Crystal  Space group  System  Theory  Unit-cell parameter a [angstrom]  Lattice constant b [angstrom]  Cell parameter along the c axis [angstrom]  Mean distance between the dopant and its 6 nearest neighbours [angstrom]  Relative change in volume per atom [%]
Mg7ZnO8  Cmmm  Au substituting for Mg (site 3 of 3), 14.3% Au  r2SCAN meta-GGA  6.129  12.25  4.229  2.266  6.687